First-principles data

At the BEEF-vdW level, tetragonal BaGa3Al4 (P4/mmm, No. 123) shows an electronic density of states near the Fermi level (within about 0.4 eV) of 0.238 states/eV per atom.
According to TASK, Nb substituting for Pd in PdSe2 (Pa-3) (1 in 8) has an electronic density of states near the Fermi level (within about 0.4 eV) of 0.572 states/eV per atom.
At the DFT-PBEsol level, monoclinic Sn2GeSi (Cm, No. 8) (remark: doubtful: the average over energy may be far from the value at the Fermi level itself, and can even change the other way) shows an electronic density of states near the Fermi level (within about 0.4 eV) of 0.078 states/eV per atom.
According to DFT-PBEsol, a Re dopant on a Si site (Re_Si) in B2 ruthenium monosilicide (1/16 substitution) has an electronic density of states near the Fermi level (within about 0.4 eV) of 0.281 states/eV per atom, a spin polarization ratio near the Fermi energy of 14.20 %, a net spin magnetization integrated over the cell of 2.141 μB and a highest spin moment of any atom of 1.340 μB.
At the HISS level, orthorhombic Co4V2Si3Ge (Amm2, No. 38) (remark: doubtful: the cells may be in different spin or electronic states, so their differences needn't come from the stated change) shows an electronic density of states near the Fermi level (within about 0.4 eV) of 0.243 states/eV per atom, a spin polarization ratio near the Fermi energy of 19.56 % and a highest spin moment of any atom of 2.522 μB.
According to DFT-HSE06, a neutral vacancy on the Ta sublattice (V_Ta) in tetragonal Ba3Ta2O7 (I4/mmm, No. 139) (24-atom supercell) has an electronic density of states near the Fermi level (within about 0.4 eV) of 0.287 states/eV per atom.
At the DFT-r2SCAN level, monoclinic Ca2Mg25Sc18Ru9 (Pm, No. 6) (distant pair) shows an electronic density of states near the Fermi level (within about 0.4 eV) of 0.425 states/eV per atom and a pair interaction energy E_int (negative values indicate attraction) of 0.103 eV.
According to DFT-r2SCAN, Fe3Co (I4/mmm) has an electronic density of states near the Fermi level (within about 0.4 eV) of 0.424 states/eV per atom, a spin polarization ratio near the Fermi energy of -37.09 % and a highest spin moment of any atom of 2.761 μB.
At the DFT (LDA) level, WP2 (C2/m) shows an electronic density of states near the Fermi level (within about 0.4 eV) of 0.326 states/eV per atom.
At the DFT (LDA) level, a Pb dopant on a Ga site (Pb_Ga) (next to 1 P and 3 Sb) in monoclinic InGa4P2Sb3 (Cm, No. 8) (1/12 substitution) shows an electronic density of states near the Fermi level (within about 0.4 eV) of 0.152 states/eV per atom.
At the r2SCAN+D3(BJ) level, trigonal Hf2Zr2TaS10 (P-3m1, No. 164) shows an electronic density of states near the Fermi level (within about 0.4 eV) of 0.206 states/eV per atom.
At the DFT-HSE06 level, a neutral vacancy on the As sublattice (V_As) (site 3 of 3) in tetragonal La2Ni3AuAs4 (P-4m2, No. 115) (40-atom supercell) shows an electronic density of states near the Fermi level (within about 0.4 eV) of 0.328 states/eV per atom.